Calculated properties

At the DFT (r2SCAN) level, the (10-11) surface plane of hexagonal GaTi4N3 (P63/mmc) shows a specific surface energy of 2.08 J m-2.